Relaxed structures from a DFT study of interstitial Si near the interface of SiO2 on Si3N4

They can include metastable forms and reference structures, such as a clean host or a free molecule. Learned potentials proposed many of the starting structures, and made any amorphous part.

A periodic cell (H11N81O75Si98, charge +1, net moment 1 μB), relaxed in r2SCAN:
265
Lattice="11.3 0 0 0 11.3 0 0.0291 0.0511 25.4063" pbc="T T T"
O 6.275 10.121 0.116
Si 6.837 8.598 0.235
N 1.769 6.437 0.327
Si 3.187 9.718 0.29
O 10.471 10.567 0.346
O 9.004 5.854 0.367
N 10.698 7.846 0.442
Si 9.628 2.236 0.694
O 4.956 5.902 0.801
N 4.155 8.348 0.801
O 11.087 2.928 0.925
N 1.65 9.254 0.863
Si 1.15 1.99 1.07
Si 6.102 4.792 1.091
N 3.759 11.135 1.068
N 8.298 3.088 1.285
Si 3.468 3.81 1.332
Si 5.495 10.904 1.263
Si 9.997 6.593 1.411
N 6.26 1.027 1.609
O 2.546 2.522 1.691
N 5.077 3.5 1.73
N 9.257 0.863 1.845
N 6.6 7.947 1.822
Si 10.606 11.114 1.904
N 11.199 5.495 2.003
Si 1.52 6.118 1.957
Si 7.766 1.586 2.074
N 0.666 0.868 2.234
N 2.712 4.955 2.336
N 7.096 5.277 2.432
Si 5.006 8.407 2.363
Si 1.294 9.185 2.568
Si 5.515 2.145 2.723
Si 8.029 3.887 2.792
N 5.191 10.047 2.782
Si 7.383 6.922 2.947
N 9.139 7.106 2.89
H 10.264 9.031 2.935
N 10.973 9.756 2.871
Si 3.746 11.015 2.871
N 1.478 7.536 3.058
N 7.071 2.539 3.41
Si 10.975 4.618 3.458
H 3.624 6.869 3.482
N 2.375 10.179 3.506
N 4.302 1.258 3.63
N 9.482 3.855 3.731
N 4.391 7.491 3.692
Si 0.705 1.702 3.835
N 0.873 3.432 3.753
Si 2.38 4.246 3.854
H 9.717 1.874 4.084
N 10.459 1.298 4.449
Si 9.659 6.737 4.529
N 11.161 6.012 4.639
N 6.828 7.394 4.575
N 2.415 5.676 4.731
Si 1.346 6.931 4.712
N 1.961 1.153 4.905
N 3.44 3.535 4.996
Si 3.529 1.87 5.099
N 8.444 5.572 5.118
Si 1.898 10.727 5.089
H 7.418 2.459 5.202
Si 5.248 7.226 5.152
Si 9.026 4.031 5.445
N 0.333 10.431 5.676
Si 10.286 0.333 5.782
N 9.271 7.806 5.842
Si 7.792 6.865 5.918
N 8.068 2.718 5.956
Si 3.317 5.006 5.955
N 4.874 5.688 6.022
N 1.865 7.729 6.193
N 3.09 10.174 6.233
H 10.865 5.003 6.331
N 8.927 10.711 6.286
H 5.58 10.691 6.425
N 5.082 8.3 6.549
N 10.189 4.306 6.626
N 4.197 1.553 6.678
Si 3.37 8.553 6.774
Si 9.307 9.11 6.891
Si 4.307 11.153 6.965
N 10.751 0.886 7.312
N 2.291 5.214 7.371
Si 5.803 5.303 7.433
N 7.019 6.582 7.401
Si 0.378 10.678 7.376
Si 7.48 2.517 7.547
N 6.076 3.576 7.648
Si 1.838 6.839 7.729
Si 6.354 8.168 7.844
N 7.724 9.192 7.772
Si 8.009 10.93 7.769
N 6.819 0.899 7.927
N 10.774 9.33 7.957
Si 4.689 2.58 8.067
N 1.652 0.252 8.152
Si 10.262 3.833 8.223
N 0.595 3.198 8.258
N 3.173 7.744 8.314
Si 0.548 1.537 8.396
N 8.936 2.758 8.505
Si 1.965 4.1 8.613
N 4.244 10.88 8.705
N 3.274 3.12 8.857
N 4.912 5.587 8.852
N 0.602 7.008 8.947
Si 5.691 0.414 9.242
N 8.907 11.232 9.213
Si 0.253 8.659 9.303
Si 4.311 7.073 9.42
Si 2.626 11.015 9.433
N 5.648 8.188 9.46
Si 9.431 1.533 9.601
N 10.226 4.9 9.567
H 5.294 5.043 9.62
N 5.119 1.905 9.705
N 1.713 9.608 9.886
N 11.117 1.34 9.978
H 9.336 4.965 10.04
N 1.697 4.859 10.15
Si 0.243 5.787 10.181
N 6.51 10.709 10.318
Si 3.595 2.358 10.395
N 2.446 1.05 10.688
Si 8.095 11.254 10.704
Si 5.933 9.18 10.828
N 10.905 8.766 10.896
N 8.494 1.657 11.02
N 3.836 6.57 11.008
H 8.786 7.131 11.043
Si 2.916 5.096 11.314
Si 0.698 0.953 11.362
Si 1.168 9.293 11.468
N 3.715 3.57 11.666
N 11.163 6.331 11.808
Si 9.97 7.616 11.764
O 7.106 8.818 11.942
N 4.532 9.212 11.887
Si 3.779 7.703 12.292
N 0.927 10.761 12.298
N 8.777 10.839 12.264
N 2.055 8.134 12.441
Si 9.136 1.255 12.533
N 10.873 1.684 12.642
O 2.201 5.513 12.728
O 5.778 4.829 12.795
Si 1.137 6.715 12.895
Si 7.516 10.008 13.019
N 6.152 11.143 13.043
Si 4.639 3.695 13.147
N 9.652 8.22 13.342
Si 4.712 10.254 13.28
H 10.202 9.056 13.517
O 3.326 11.079 13.477
O 8.07 1.731 13.705
O 5.394 2.354 13.664
N 4.68 7.09 13.712
Si 1.753 10.781 13.753
Si 6.062 6.029 13.852
O 7.495 6.828 13.916
Si 6.529 1.237 13.974
Si 0.254 2.074 14.127
O 1.119 3.428 14.216
O 3.654 4.204 14.381
O 0.796 6.981 14.47
O 1.393 0.891 14.564
Si 8.468 7.99 14.561
N 7.659 9.514 14.672
O 1.369 9.609 14.788
N 4.938 9.57 14.864
O 10.428 1.987 15.247
Si 2.314 3.879 15.238
O 6.167 5.177 15.243
Si 4.533 7.957 15.202
Si 1.481 8.106 15.43
O 6.404 0.589 15.485
Si 6.352 10.232 15.622
O 3.024 7.777 15.723
Si 2.854 0.957 15.992
O 2.779 2.543 16.049
O 9.119 7.721 16.02
O 5.556 7.375 16.335
O 1.624 4.836 16.379
Si 6.246 5.93 16.666
Si 10.431 1.899 16.853
O 10.378 5.628 16.878
O 0.788 8.114 16.879
O 8.886 1.711 17.202
O 6.228 9.926 17.214
O 0.085 0.68 17.335
O 7.73 6.028 17.293
Si 9.213 6.678 17.261
Si 0.319 4.738 17.406
O 11.111 3.212 17.459
O 5.401 5.056 17.692
O 1.879 10.279 18.115
Si 1.084 8.878 18.277
O 4.69 2.742 18.366
O 2.306 1.515 18.497
Si 8.015 1.795 18.548
O 4.419 0.122 18.64
Si 1.123 0.371 18.566
O 6.908 0.66 18.627
O 7.278 3.234 18.57
Si 5.883 10.74 18.577
Si 5.796 3.876 18.712
O 9.524 7.275 18.751
O 10.931 9.405 18.772
O 0.6 5.139 18.941
Si 3.84 1.568 19.06
O 1.88 7.923 19.288
Si 9.82 8.612 19.636
O 9.052 1.468 19.737
O 8.45 9.425 19.788
O 5.972 9.83 19.915
O 5.755 4.552 20.164
O 3.8 6.382 20.288
Si 0.703 4.818 20.537
O 3.849 1.934 20.625
Si 2.452 7.216 20.63
O 1.801 3.629 20.657
Si 7.282 9.764 20.871
Si 4.836 5.456 21.135
O 10.476 8.569 21.128
O 1.309 6.19 21.177
Si 8.931 0.897 21.254
O 10.596 4.367 21.255
Si 3.086 3.078 21.483
O 7.615 11.248 21.479
O 10.193 11.234 21.55
O 2.854 8.329 21.74
O 3.99 4.338 21.955
O 5.774 6.378 22.043
O 7.158 8.629 22.008
O 8.912 2.28 22.094
Si 10.784 9.844 22.132
O 1.077 10.146 22.273
Si 9.992 3.436 22.486
O 2.593 2.314 22.788
Si 6.768 7.316 22.902
Si 2.152 9.137 22.95
O 11.244 2.585 23.029
O 8.087 6.454 23.293
O 10.1 9.443 23.525
Si 1.379 2.844 23.69
O 9.29 4.265 23.688
O 1.437 4.525 23.735
O 1.223 8.106 23.787
O 3.643 6.49 23.99
O 3.173 9.795 24.035
Si 8.316 5.32 24.447
N 6.072 7.74 24.399
Si 2.504 5.446 24.57
H 9.524 1.78 24.739
O 1.503 1.804 24.925
O 6.891 4.751 25.024
Si 4.656 7.132 25.133
Si 9.93 9.246 25.115
O 3.333 4.194 25.185
Si 1.048 7.963 25.383
O 8.412 8.845 25.354

A periodic cell (H11N81O75Si98), relaxed in r2SCAN:
265
Lattice="11.3 0 0 0 11.3 0 0.0291 0.0511 25.4063" pbc="T T T"
O 6.289 10.11 0.091
Si 6.845 8.582 0.213
N 1.78 6.442 0.323
Si 3.202 9.713 0.258
O 8.994 5.88 0.384
N 10.707 7.854 0.446
O 10.465 10.57 0.361
Si 9.661 2.245 0.72
O 4.96 5.899 0.812
N 4.17 8.348 0.787
N 1.664 9.261 0.844
O 11.119 2.94 0.944
N 3.783 11.133 1.033
Si 1.173 1.992 1.099
Si 6.11 4.797 1.114
Si 5.52 10.909 1.236
N 8.329 3.099 1.3
Si 3.482 3.813 1.341
Si 10.009 6.604 1.417
N 6.288 1.032 1.594
O 2.571 2.523 1.718
N 5.092 3.503 1.74
N 6.617 7.945 1.808
N 9.281 0.875 1.871
Si 10.621 11.119 1.919
N 11.214 5.509 2.003
Si 1.536 6.13 1.955
Si 7.789 1.594 2.081
N 0.68 0.873 2.254
N 2.723 4.963 2.33
N 7.11 5.283 2.449
Si 5.027 8.415 2.35
Si 1.32 9.198 2.556
Si 5.539 2.144 2.718
Si 8.049 3.894 2.808
N 5.214 10.058 2.755
Si 3.768 11.024 2.846
Si 7.407 6.935 2.947
N 9.16 7.12 2.893
H 10.293 9.027 2.929
N 10.997 9.757 2.873
N 1.506 7.551 3.045
N 7.09 2.54 3.414
Si 10.996 4.638 3.466
H 3.656 6.888 3.502
N 2.399 10.198 3.484
N 4.327 1.261 3.612
N 9.504 3.875 3.739
N 4.424 7.514 3.694
N 0.893 3.451 3.76
Si 0.726 1.721 3.853
Si 2.4 4.266 3.856
H 9.74 1.897 4.121
N 10.485 1.318 4.473
Si 9.691 6.761 4.534
N 11.194 6.038 4.636
N 6.867 7.419 4.568
N 2.453 5.705 4.716
Si 1.382 6.958 4.706
N 1.998 1.176 4.894
N 3.47 3.559 4.987
Si 3.565 1.892 5.084
N 8.481 5.596 5.132
Si 1.939 10.75 5.079
Si 5.291 7.258 5.156
H 7.47 2.452 5.253
Si 9.064 4.054 5.46
N 0.378 10.456 5.671
Si 10.325 0.359 5.814
N 9.307 7.842 5.836
Si 3.358 5.041 5.945
Si 7.832 6.899 5.919
N 8.143 2.721 5.979
N 4.919 5.715 6.01
N 1.909 7.769 6.172
N 3.165 10.203 6.184
H 5.685 10.741 6.273
N 8.979 10.734 6.333
H 10.894 5.036 6.36
N 5.14 8.336 6.548
N 4.282 1.575 6.631
N 10.23 4.32 6.634
Si 3.422 8.59 6.755
Si 9.357 9.132 6.908
Si 4.428 11.166 6.878
N 10.8 0.892 7.342
N 2.32 5.259 7.345
Si 5.862 5.33 7.42
N 7.065 6.622 7.399
Si 0.431 10.694 7.372
Si 7.57 2.521 7.584
N 6.161 3.608 7.623
Si 1.871 6.886 7.718
N 7.801 9.215 7.824
N 6.908 0.901 7.925
Si 6.414 8.211 7.866
Si 8.122 10.955 7.867
Si 4.762 2.615 8.014
N 10.822 9.355 7.956
N 1.714 0.26 8.121
N 0.661 3.196 8.228
Si 10.325 3.818 8.225
N 3.214 7.789 8.293
Si 0.595 1.537 8.436
N 9.023 2.736 8.55
Si 2.011 4.126 8.576
N 4.357 10.861 8.603
N 3.347 3.171 8.8
N 4.962 5.63 8.825
N 0.631 7.063 8.926
Si 5.759 0.429 9.208
Si 0.293 8.71 9.322
Si 2.745 10.979 9.341
N 8.96 11.27 9.348
Si 4.363 7.121 9.395
N 10.277 4.916 9.538
N 5.69 8.238 9.465
N 5.204 1.941 9.62
H 5.332 5.088 9.6
Si 9.515 1.571 9.758
N 1.753 9.646 9.887
H 9.384 4.987 10.004
N 11.229 1.382 10.056
N 1.73 4.916 10.087
Si 0.273 5.835 10.141
Si 3.698 2.381 10.32
N 6.513 10.765 10.358
N 2.688 0.974 10.543
Si 8.085 0.048 10.822
N 10.914 8.846 10.904
Si 5.923 9.23 10.859
N 3.889 6.604 10.958
H 8.802 7.209 10.975
N 8.471 1.749 11.094
Si 2.969 5.135 11.222
Si 1.093 1.071 11.29
Si 1.166 9.407 11.483
N 3.704 3.588 11.588
N 11.162 6.381 11.749
Si 9.966 7.675 11.742
N 4.496 9.195 11.89
O 7.083 8.881 11.977
O 1.224 2.377 12.257
Si 3.731 7.692 12.275
N 0.939 10.916 12.278
N 2.021 8.172 12.405
N 8.606 11.012 12.449
O 2.305 5.64 12.626
Si 8.781 1.48 12.771
O 5.577 4.717 12.934
Si 1.125 6.733 12.854
Si 7.378 10.076 13.093
N 5.966 11.123 13.105
Si 4.368 3.634 13.204
N 9.569 8.217 13.335
Si 4.568 10.207 13.316
Si 0.178 2.881 13.388
N 10.11 2.106 13.462
O 3.242 11.092 13.497
H 10.107 9.049 13.569
O 7.512 1.939 13.713
N 4.59 7.056 13.73
O 4.913 2.24 13.797
O 0.523 4.432 13.841
Si 1.672 10.852 13.816
Si 5.95 5.972 13.892
O 7.386 6.774 13.87
Si 6.138 1.218 14.074
O 3.272 4.102 14.395
O 0.78 6.95 14.442
Si 8.34 7.956 14.519
O 1.284 9.525 14.684
N 7.504 9.465 14.703
O 1.224 2.518 14.823
Si 1.745 4.128 14.916
N 4.778 9.517 14.91
Si 4.41 7.9 15.227
O 6.096 5.161 15.3
Si 1.147 0.986 15.432
Si 1.397 8.093 15.424
O 6.173 0.521 15.57
Si 6.197 10.165 15.665
O 2.914 7.701 15.776
O 10.97 0.706 16.022
O 8.97 7.66 15.989
O 1.421 4.726 16.382
O 5.421 7.334 16.382
O 2.179 1.088 16.669
Si 6.123 5.905 16.724
O 10.22 5.623 16.928
O 0.686 8.195 16.865
O 10.807 3.129 17.076
Si 10.514 1.569 17.317
Si 9.068 6.691 17.282
O 6.157 9.825 17.261
O 8.93 1.389 17.421
Si 0.077 4.597 17.352
O 7.581 6.054 17.406
O 5.258 4.98 17.69
O 1.884 10.301 18.133
Si 1.776 0.628 18.199
Si 1.025 8.952 18.266
O 4.502 2.66 18.394
O 7.118 3.102 18.426
O 0.23 1.094 18.514
Si 7.905 1.7 18.618
Si 5.829 10.617 18.635
O 6.852 0.529 18.749
Si 5.653 3.769 18.67
O 9.44 7.331 18.741
O 4.383 11.311 18.716
O 10.884 9.465 18.784
O 0.405 4.811 18.912
Si 3.724 1.434 19.13
O 1.806 7.924 19.244
Si 9.783 8.655 19.626
O 8.425 9.483 19.816
O 8.833 1.609 19.926
O 5.929 9.713 19.983
O 5.699 4.471 20.126
O 3.759 6.351 20.246
Si 0.632 4.675 20.513
Si 2.382 7.164 20.555
O 3.852 1.866 20.69
O 1.774 3.526 20.669
Si 7.255 9.727 20.917
O 1.24 6.097 21.032
Si 4.805 5.42 21.084
O 10.442 8.572 21.122
O 10.556 4.261 21.31
Si 8.84 0.883 21.369
Si 3.081 3.032 21.502
O 10.141 11.234 21.55
O 7.552 11.193 21.59
O 2.769 8.248 21.707
O 3.951 4.331 21.936
O 5.758 6.336 21.998
O 7.192 8.559 22.024
Si 10.761 9.849 22.115
O 8.881 2.201 22.31
O 1.061 10.135 22.25
Si 9.986 3.366 22.579
O 2.618 2.306 22.838
Si 6.759 7.248 22.886
Si 2.124 9.101 22.916
O 11.264 2.535 23.086
O 8.068 6.371 23.281
O 10.111 9.456 23.528
Si 1.398 2.828 23.728
O 9.338 4.242 23.778
O 1.436 4.512 23.752
O 1.199 8.089 23.778
O 3.651 6.473 23.99
O 3.166 9.753 23.998
N 6.079 7.705 24.387
Si 8.323 5.294 24.479
Si 2.508 5.437 24.575
H 9.561 1.766 24.776
O 1.534 1.788 24.962
O 6.897 4.732 25.052
Si 4.662 7.119 25.131
Si 9.937 9.251 25.114
O 3.339 4.186 25.192
O 8.42 8.831 25.332
Si 1.054 7.966 25.377

A periodic cell (H11N81O75Si98), relaxed in r2SCAN:
265
Lattice="11.3 0 0 0 11.3 0 0.0291 0.0511 25.4063" pbc="T T T"
O 6.291 10.113 0.101
Si 6.838 8.581 0.207
O 9.035 5.825 0.339
N 1.776 6.449 0.346
Si 3.195 9.702 0.261
N 10.692 7.852 0.439
O 10.453 10.563 0.369
Si 9.642 2.244 0.729
O 4.958 5.899 0.814
N 4.167 8.343 0.799
N 1.657 9.257 0.856
O 11.089 2.95 0.981
N 3.776 11.125 1.039
Si 1.148 2.001 1.093
Si 6.108 4.794 1.11
Si 5.513 10.905 1.244
N 8.307 3.091 1.311
Si 3.472 3.812 1.343
Si 10.004 6.584 1.399
N 6.277 1.029 1.611
O 2.556 2.519 1.7
N 5.084 3.501 1.743
N 6.617 7.944 1.809
N 9.271 0.869 1.878
Si 10.616 11.113 1.923
N 11.212 5.506 2.021
Si 1.534 6.128 1.974
Si 7.779 1.587 2.097
N 0.676 0.871 2.252
N 2.72 4.956 2.35
N 7.109 5.279 2.449
Si 5.026 8.411 2.358
Si 1.317 9.194 2.569
Si 5.53 2.146 2.729
Si 8.04 3.887 2.82
N 5.21 10.054 2.764
Si 7.404 6.93 2.947
N 9.157 7.102 2.889
H 10.291 9.019 2.92
N 10.993 9.753 2.882
Si 3.764 11.02 2.853
N 1.508 7.548 3.07
N 7.081 2.537 3.436
Si 10.992 4.629 3.479
H 3.653 6.895 3.521
N 2.399 10.192 3.5
N 4.319 1.259 3.626
N 4.429 7.51 3.711
N 0.892 3.442 3.78
N 9.498 3.862 3.758
Si 0.729 1.707 3.858
Si 2.4 4.258 3.877
H 9.742 1.873 4.122
N 10.486 1.293 4.475
Si 9.688 6.759 4.538
N 6.871 7.411 4.577
N 2.453 5.695 4.744
N 11.192 6.033 4.657
Si 1.384 6.951 4.729
N 1.999 1.166 4.916
N 3.473 3.55 5.009
Si 3.57 1.883 5.108
N 8.483 5.59 5.148
Si 1.953 10.738 5.098
Si 5.298 7.252 5.173
H 7.464 2.424 5.322
Si 9.054 4.043 5.478
N 0.389 10.429 5.685
Si 10.332 0.337 5.818
N 9.3 7.848 5.846
Si 7.833 6.894 5.93
N 8.146 2.713 6.032
Si 3.369 5.032 5.966
N 4.931 5.707 6.037
N 1.926 7.761 6.199
N 3.189 10.2 6.209
H 5.707 10.737 6.347
H 10.873 5.021 6.396
N 8.981 10.739 6.39
N 5.159 8.328 6.575
N 4.29 1.572 6.667
N 10.206 4.305 6.665
Si 3.44 8.585 6.78
Si 9.352 9.129 6.935
Si 4.442 11.166 6.93
N 10.822 0.889 7.329
N 2.349 5.252 7.379
N 7.078 6.622 7.421
Si 0.447 10.685 7.384
Si 5.872 5.33 7.454
Si 7.583 2.517 7.647
N 6.17 3.604 7.676
Si 1.894 6.877 7.743
Si 6.429 8.207 7.899
N 7.822 9.218 7.895
Si 8.148 10.962 7.949
N 6.926 0.901 7.991
N 10.82 9.361 7.982
N 1.748 0.249 8.122
Si 4.769 2.608 8.06
N 0.665 3.206 8.225
Si 10.321 3.812 8.257
N 3.229 7.788 8.324
Si 0.631 1.542 8.388
Si 2.018 4.12 8.605
N 9.022 2.73 8.654
N 4.381 10.873 8.669
N 3.345 3.151 8.845
N 4.979 5.632 8.864
N 0.645 7.05 8.944
Si 5.791 0.436 9.287
Si 0.296 8.694 9.331
Si 4.362 7.112 9.441
Si 2.752 10.982 9.377
N 8.952 0.035 9.463
N 10.261 4.931 9.546
N 5.704 8.235 9.501
H 5.329 5.076 9.637
N 5.214 1.948 9.686
Si 9.596 1.594 9.867
N 1.751 9.646 9.908
N 11.29 1.34 9.981
N 1.708 4.889 10.117
H 9.393 4.931 10.062
Si 0.262 5.824 10.161
Si 3.697 2.381 10.376
N 6.577 10.802 10.455
N 2.675 0.976 10.608
N 10.908 8.816 10.907
Si 5.968 9.235 10.884
Si 8.18 0.071 10.986
N 3.837 6.573 10.995
H 8.777 7.203 10.989
Si 1.04 1.004 11.265
Si 2.903 5.108 11.296
N 8.851 1.714 11.411
Si 1.157 9.37 11.493
N 3.679 3.581 11.652
N 11.136 6.367 11.767
Si 9.944 7.661 11.754
N 4.542 9.168 11.89
O 7.118 8.867 12.007
O 0.711 2.222 12.284
Si 3.751 7.689 12.289
N 0.863 10.871 12.278
N 2.031 8.163 12.432
N 8.66 10.932 12.613
O 2.166 5.545 12.688
O 5.703 4.768 12.846
Si 1.1 6.744 12.861
Si 8.956 1.31 13.123
N 5.996 11.104 13.149
Si 4.5 3.698 13.198
Si 7.377 10.011 13.173
N 9.57 8.223 13.342
Si 4.601 10.166 13.324
O 3.199 10.912 13.39
H 10.132 9.037 13.574
O 5.101 2.291 13.69
N 4.6 7.041 13.726
O 7.433 6.783 13.842
Si 1.651 10.847 13.779
O 7.633 1.871 13.879
Si 0.466 2.196 13.865
Si 5.999 5.995 13.865
Si 6.193 1.189 14.137
N 10.202 1.702 14.376
O 0.999 3.604 14.376
O 3.544 4.275 14.412
O 0.654 7.013 14.399
O 1.49 1.028 14.474
Si 8.376 7.931 14.55
N 7.503 9.407 14.768
O 1.165 9.659 14.766
N 4.791 9.487 14.907
Si 4.363 7.882 15.22
O 6.166 5.185 15.268
Si 2.235 3.994 15.364
Si 1.294 8.134 15.394
O 6.28 0.464 15.612
O 2.829 7.767 15.663
Si 6.188 10.115 15.707
Si 3.169 1.214 15.842
O 9.003 7.643 16.01
Si 10.256 1.741 16.226
O 2.646 2.753 16.272
O 1.485 5.016 16.414
O 5.307 7.276 16.401
O 10.894 3.152 16.692
Si 6.103 5.89 16.714
O 0.577 8.077 16.83
O 11.301 0.657 16.868
O 8.796 1.563 16.907
O 10.144 5.551 16.897
Si 0.099 4.597 17.216
Si 1.588 0.452 17.348
Si 9.063 6.66 17.298
O 6.043 9.761 17.282
O 7.538 6.113 17.427
O 5.268 4.893 17.629
O 1.816 10.197 17.779
Si 0.995 8.896 18.179
Si 7.979 1.667 18.314
O 7.181 3.088 18.382
O 6.873 0.533 18.502
O 4.549 2.63 18.45
Si 5.77 10.679 18.593
O 4.309 0.052 18.686
O 2.075 1.352 18.67
Si 5.709 3.733 18.657
O 0.328 4.65 18.814
O 9.494 7.268 18.752
O 10.905 9.428 18.804
Si 3.635 1.464 19.114
O 1.888 7.975 19.168
O 9.003 1.406 19.548
Si 9.792 8.609 19.627
O 8.397 9.387 19.759
O 5.906 9.817 19.963
O 5.762 4.502 20.084
O 3.778 6.351 20.207
Si 0.605 4.68 20.405
Si 2.398 7.173 20.48
O 3.743 1.833 20.683
O 1.746 3.57 20.68
O 1.205 6.128 20.857
Si 7.253 9.746 20.854
Si 4.829 5.42 21.041
Si 8.93 0.875 21.088
O 10.419 8.554 21.136
O 10.539 4.343 21.245
O 7.623 11.239 21.413
O 10.199 11.226 21.437
Si 3.045 3.044 21.486
O 2.747 8.21 21.692
O 3.978 4.315 21.876
O 8.919 2.244 21.954
O 5.755 6.352 21.977
O 7.144 8.618 22.009
Si 10.767 9.855 22.087
O 1.067 10.114 22.248
Si 9.951 3.396 22.446
O 2.587 2.362 22.85
Si 6.741 7.285 22.864
Si 2.119 9.07 22.906
O 11.21 2.586 23.038
O 8.056 6.419 23.277
O 10.104 9.509 23.514
Si 1.338 2.865 23.705
O 9.215 4.197 23.656
O 1.396 4.547 23.769
O 1.187 8.072 23.784
O 3.636 6.476 23.997
O 3.159 9.719 24.001
Si 8.305 5.292 24.432
N 6.061 7.717 24.379
Si 2.489 5.447 24.586
H 9.558 1.781 24.775
O 1.456 1.819 24.942
O 6.888 4.743 25.046
Si 4.654 7.118 25.132
Si 9.927 9.254 25.095
O 3.321 4.196 25.199
O 8.412 8.819 25.308
Si 1.043 7.964 25.385
